DFT results

| Formula | Space group | Case | Functional | Result |
|---|---|---|---|---|
| Ga₂SeS | P3m1, no. 156 | nanosheet, number of layers: 2 | PBE+D3(BJ) | hole mass (harmonic mean over directions) 2.521 m_e |
| In₂PSb | R3m, no. 160 | - | DFT (PBE) | lowest optical phonon at the zone centre (negative if imaginary) 41.22 cm⁻¹ |